DFT (r2SCAN) gives Ca on Sn's site in rutile SnO2 in P42/mnm (charge -2, atom: Sn with 6 O at 1.99 to 2.09 Å, 3.2 Å from the defect) a Bader charge of Sn (ground state) of 2.58 e and a change in the Bader charge of Sn (from the perfect crystal) of 0.00 e.